When Hf2IrGa3 in R-3m is calculated with r2SCAN, the D(E) averaged from about 0.4 eV below to about 0.4 eV above EF is 0.531 states/eV per atom.